Simulation summary

Ca2Co2CuO5 (space group Amm2) by DFT-PBEsol (remark: doubtful: the cell and its end members may not have kept one structure) → mixing energy relative to Ca2Cu3O5 and Ca2Co3O5 in the Cmmm structure 5.710 meV per atom